First-principles data

Within DFT (PBEsol), cubic Ba$_2$BiTaO$_6$ is found to have an energy relative to the Amm2 structure of -106.6 meV/atom.
Within SevenNet-l3i5 (machine-learned potential), cubic PbZrO$_3$ is found to have an energy relative to the Amm2 structure of 50.18 meV/atom.
Within DFT (PBE), BaTiS3 in P4mm is found to have an energy relative to the Amm2 structure of 2.57 meV/atom.
BaSrZr$_2$O$_6$ in Amm2 (started as Cm) was studied in DFT (r2SCAN) (remark: doubtful: it includes the strain energy of another functional's geometry), where its energy relative to the Amm2 structure equals -0.20 meV/atom.
B2 NiAl in Pm-3m was studied in PET-OMat-S (machine-learned potential), where its energy relative to the Amm2 structure equals -183.6 meV/atom.
Within PW91, SrZrO$_3$ in P4mm (remark: doubtful: it includes the strain energy of another functional's geometry) is found to have an energy relative to the Amm2 structure of -0.76 meV/atom.
Sr$_2$ZrTiO$_6$ in P4mm was studied in PBE+U (remark: doubtful: it includes the strain energy of another functional's geometry), where its energy relative to the Amm2 structure equals -0.08 meV/atom.
Within rigid-ion Morse (force field), BaCaZr$_2$O$_6$ in Cmmm is found to have an energy relative to the Amm2 structure of -3.94 meV/atom.
Within LDA+U, Pb$_2$ZrTiO$_6$ in R3m (remark: doubtful: it includes the strain energy of another functional's geometry) is found to have an energy relative to the Amm2 structure of -19.63 meV/atom.
cubic SrTiO$_3$ in Pm$\bar{3}$m was studied in DFT (r2SCAN) (remark: doubtful: it includes the strain energy of another functional's geometry), where its energy relative to the Amm2 structure equals -0.23 meV/atom.
Within DFT (PBE), cubic BaTiO3 in Pm-3m is found to have an energy relative to the Amm2 structure of 12.08 meV/atom.
Hg$_2$SSe in P4/mmm was studied in r²SCAN+SOC (remark: doubtful: it includes the strain energy of another functional's geometry), where its energy relative to the Amm2 structure equals -73.75 meV/atom.
Within DFT (PBEsol), Sr$_2$HfTiO$_6$ in Amm2 (started as Cm) is found to have an energy relative to the Amm2 structure of 0.00 meV/atom.
B2 CoFe in Pm-3m was studied in MEAM (force field), where its energy relative to the Amm2 structure equals -1.84 meV/atom.
Sr$_2$ZrPbO$_6$ in I4/m was studied in DFT (PBEsol), where its energy relative to the Amm2 structure equals -67.51 meV/atom.
Sr$_2$ZrHfO$_6$ in I4/m was studied in vdW-DF-C09 (remark: doubtful: it includes the strain energy of another functional's geometry), where its energy relative to the Amm2 structure equals -39.02 meV/atom.
AuGa$_3$ in I4/mmm was studied in DFT (LDA) (remark: doubtful: it includes the strain energy of another functional's geometry), where its energy relative to the Amm2 structure equals 41.70 meV/atom.
Pb2HfTiO6 in P4mm was studied in DFT (PBE) (remark: doubtful: it includes the strain energy of another functional's geometry), where its energy relative to the Amm2 structure equals -11.78 meV/atom.
KNbO3 in Amm2 (started as Pm) was studied in WC, where its energy relative to the Amm2 structure equals 0.00 meV/atom.
Within DFT (r2SCAN), Ba$_2$SnTiO$_6$ in P4mm is found to have an energy relative to the Amm2 structure of -2.42 meV/atom.
KLaHf$_2$O$_6$ in Fm$\bar{3}$m was studied in PW91 (remark: doubtful: it includes the strain energy of another functional's geometry), where its energy relative to the Amm2 structure equals 95.36 meV/atom.
Within DFT (PBEsol), PbSrZr$_2$O$_6$ in P4/mmm (remark: doubtful: it includes the strain energy of another functional's geometry) is found to have an energy relative to the Amm2 structure of 23.87 meV/atom.
Within revTPSS, Pb$_2$SSe in R$\bar{3}$m (remark: doubtful: it includes the strain energy of another functional's geometry) is found to have an energy relative to the Amm2 structure of -29.48 meV/atom.
NaLaZr$_2$O$_6$ in Fm$\bar{3}$m was studied in DFT (PBEsol), where its energy relative to the Amm2 structure equals 106.6 meV/atom.
TaW in Cmmm was studied in EAM (force field), where its energy relative to the Amm2 structure equals -9.34 meV/atom.
KYSn$_2$O$_6$ in Amm2 (started as Cm) was studied in DFT (PBEsol), where its energy relative to the Amm2 structure equals 0.00 meV/atom.
NaLaHf$_2$O$_6$ in Amm2 (started as Cm) was studied in DFT (PBE), where its energy relative to the Amm2 structure equals 0.00 meV/atom.
Within DFT (PBEsol), K$_2$TaNbO$_6$ in Fm$\bar{3}$m is found to have an energy relative to the Amm2 structure of 1.06 meV/atom.
Within DFT (PBE), KBiHf$_2$O$_6$ in Fm$\bar{3}$m is found to have an energy relative to the Amm2 structure of 157.9 meV/atom.
Within DFT (PBE), SiSn in Fm$\bar{3}$m (remark: doubtful) is found to have an energy relative to the Amm2 structure of 3.14 meV/atom.